Calculated properties

## alpha-quartz SiO2 (P3221), Ge on Si's site next to interstitial O, charge -1, spin 1/2, about C1 symmetry, nucleus: Si with 5 O at 1.64 to 1.79 Å, 1.7 Å from the atom with the most spin
r2SCAN on HSE06 geometries results
atomic spin population (Voronoi partitioning): -0.015 electrons

## a free-standing (001) film of 6 cation layers cut from brookite (Pbca) TiO2, indexed on a 9.2 × 5.4 × 5.1 Å cell, at -2% biaxial strain, bare
one-shot HSE06 on r2SCAN+rVV10 orbitals and geometries results
remark: not checked against measurements; one-shot gaps come out too wide in this compound; the k-mesh can miss a band edge
electron affinity averaged over both surfaces: 3.96 eV
calculated energy band gap (counting any surface states): 3.97 eV

## InMe3 adsorbed on hydroxylated hexagonal La2O3(0001), with 10.0 OH per nm², molecular adsorbate, areal density 0.83 nm⁻²
rev-vdW-DF2//r2SCAN+rVV10 results
remark: not checked against measurements; one of several forms of this termination; the surface is metastable, as it has a lower form; a bond of the surface opens
adsorption energy (negative if bound): -1.31 eV

## ZnGaInO4 (P2/m), N interstitial defect, ordered cation arrangement, most stable geometry at each charge q
r2SCAN meta-GGA results
remark: not checked against measurements
trace of the relaxation volume tensor for q = +2, E_F at the VBM: 17.7 Å^3
relaxation volume for q = +2, E_F at the CBM: 24.0 Å^3

## Al on Si's site with added H near the interface of nitrided SiO2 on the polar faces of 4H-SiC, 3.1 Å into the 4H-SiC from interface 1, the Si face, (0001), of 4H-SiC against nitrided SiO2
HSE06 hybrid DFT results
remark: one site in one model; not checked against measurements
binding energy (positive if bound) relative to interstitial H 4.9 Å into the 4H-SiC (Fermi level at the VBM of 4H-SiC): 1.56 eV
binding energy (positive if bound) relative to interstitial H 4.9 Å into the 4H-SiC (Fermi level at mid-gap of 4H-SiC): 1.76 eV
binding energy (positive if bound) relative to interstitial H 4.9 Å into the 4H-SiC (Fermi level at the CBM of 4H-SiC): -0.94 eV

## reaction Mo(N(CH3)2)(NH)* → Mo(HN(CH3)2)N* on Mo/N-terminated β-Mo2N(001)
harmonic transition-state theory on optB88-vdW//rev-vdW-DF2 results
remark: the same calculation in rev-vdW-DF2 missed its lab check on barriers; the program warned about an electronic state
lg(k_rev/s⁻¹) at 300 °C: 1.5

## 4H-SiC, Co at the Si position, 4H structure, defect on Si_h with net charge -2 and 3 unpaired electrons, carrier scattering not included, 1e20 defects per cm³
HSE06 (partly with r2SCAN force constants) + T-matrix and Boltzmann transport results
remark: the same calculation in r2SCAN missed its lab check on dopants that give free carriers; the defect's scattering is probably a little low; leaves out scattering by the defect's spin or reorientation; from a small supercell, whose images affect the defect strongly
average phonon-defect scattering rate at 2 THz due to force-constant changes only: 0.069 ns⁻¹
average phonon-defect scattering rate at 3 THz due to force-constant changes only: 0.36 ns⁻¹
average phonon-defect scattering rate at 4 THz due to force-constant changes only: 1.2 ns⁻¹
average phonon-defect scattering rate at 6 THz due to force-constant changes only: 11 ns⁻¹
average phonon-defect scattering rate at 8 THz due to force-constant changes only: 100 ns⁻¹
average phonon-defect scattering rate at 12 THz due to force-constant changes only: 74 ns⁻¹

## two-atom system of uncharged H and Pd in free space, lowest electronic state found, head-on collision, vs. center-of-mass energy
scalar-relativistic CCSD(T) results
remark: not checked against measurements
internuclear separation at closest approach for E = 1000 eV: 0.1922 Å
internuclear separation at closest approach for E = 3000 eV: 0.1032 Å